First-principles data

[r2SCAN] BN (F-43m), Be migration by the interstitial mechanism, path: the lowest for long-range travel, charge +2 (remark: not checked against measurements): migration barrier at a hydrostatic volumetric strain of -1.5% = 1.950 eV, migration barrier at a hydrostatic volumetric strain of +1.5% = 1.884 eV, E_m at -2% biaxial (001) in-plane strain, most favourable orientation = 1.979 eV, E_m at +2% biaxial (001) in-plane strain, most favourable orientation = 1.840 eV, lowest migration barrier over all orientations with uniaxial stress along [110] giving -1% strain = 1.897 eV, lowest migration barrier over all orientations with uniaxial stress along [110] giving +1% strain = 1.865 eV
[HSE06 on r2SCAN geometries] amorphous GaZnO_x (Ga/Zn = 5/1), Ga atom (bonded to 4 O; 2.85 Å from the defect) at an O vacancy (charge +2; the missing O was bonded to 3 Ga; nearest metals Ga at 2.6 Å, Ga at 2.7 Å, Ga at 2.8 Å, Ga at 3.0 Å and Ga at 3.4 Å) (remark: such values missed their lab check; a learned potential made the glass; the sign means little, as η is near 1): C_Q (e²qQ/h) of ⁷¹Ga = 21.7 MHz
[LAK on r2SCAN geometries] amorphous InZnO_x (In/Zn = 1/5), Zn atom (bonded to 4 O; 3.57 Å from the defect) (the lower in coupling of 2 such) at an O vacancy (charge 0; the missing O was bonded to 1 In and 3 Zn; nearest metals Zn at 1.7 Å, Zn at 1.7 Å, Zn at 1.7 Å, In at 2.5 Å and In at 3.4 Å) (remark: such values missed their lab check; a learned potential made the glass): ⁶⁷Zn quadrupole coupling C_Q (eQV_zz/h) = 16.1 MHz
[DD-PBE0 on HSE06 geometries] wurtzite aluminum nitride, H–Mg defect pair (H_i–Mg_Al), charge -1, spin 1/2, about Cs symmetry, nucleus: Mg with 4 N at 2.02 to 2.05 Å, part of the defect, 2.32 Å from the atom with the most spin (remark: this charge is never the stable one): ²⁵Mg NQCC = 2.30 MHz, ∫(ρ↑ − ρ↓) dV over the atom's Voronoi cell = -0.002 electrons
[LAK on r2SCAN geometries] amorphous phase of In-Ga-Zn-O with 2:3:1 cation stoichiometry, H atom (neighbours Zn at 1.65 Å (which has 4 O), Ga at 1.69 Å (4 O); nearest O at 2.35 and 2.46 Å) at interstitial H (charge -1; as H on metal; nearest metals Zn at 1.6 Å, Ga at 1.7 Å, Ga at 3.2 Å, Ga at 3.5 Å and Zn at 3.6 Å) (remark: such values missed their lab check, which had only other elements; a learned potential made the glass; usually not the lowest form at this charge): C_Q(²H) = 0.091 MHz, asymmetry parameter of the nuclear quadrupole interaction = 0.14
[rev-vdW-DF2//r2SCAN+rVV10] bare RuO2(110), etch step *Ru + *OH + HF(g) → *Ru-F + H2O(g) (HF turning OH into H2O; once the site has reacted with 1 HF), 1.18 nm² cell (remark: not checked against measurements; a better way to the gas may need less; its electronic state is in doubt; no saddle was found; r2SCAN+rVV10's magnetism here may be an artefact; the barrier from the intact adsorbed state is unknown): highest overall barrier between any state and a later state, with the desorption step counted = 2.21 eV
[HISS] beta-gallium(III) oxide (C2/m, No. 12), Au-for-Ga substitution (Au_Ga), Ga site type: 6 × O at mean 2.00 Å, spin polarization 0 μB at q = +2 and 1 μB at q = +1: configuration coordinate displacement ΔQ for the +2/+1 transition = 2.21 amu^½ Å, largest shift in atomic position between the relaxed +2 and +1 charge states = 0.24 Å
[LDA] polar orthorhombic (Pca21) HfO2 with Mg on 6.25% of the cation sites and compensating vacancies on 3.12% of the O sites, clamped to the polar phase's (111) plane at +2% biaxial strain, in its own lowest orientation, one quasi-random Hf30Mg2O62 cell (remark: not checked against measurements): smallest of the three pseudocubic lattice parameters = 5.024 Å, intermediate-length cell edge in the pseudocubic setting = 5.062 Å, pseudocubic long-axis length = 5.155 Å